Calculated properties

vdW-DF-C09 predicts that cubic perovskite BaZrO3 (-2% isotropic strain within the (110) plane) has a mean electron effective mass of 0.46 m_e.
SCAN+rVV10 gives orthorhombic MgB4 (Pnma) (-1.2% isotropic strain within the (100) plane) a mean electron effective mass of 0.45 m_e.
r2SCAN+D3(BJ) predicts that CSe2 (Pbcn) (at 6 GPa) (remark: doubtful) has a mean electron effective mass of 0.58 m_e.
PBEsol gives orthorhombic LaTaN2O (Fmmm) (-1.5% isotropic strain within the (001) plane) a mean electron effective mass of 0.35 m_e.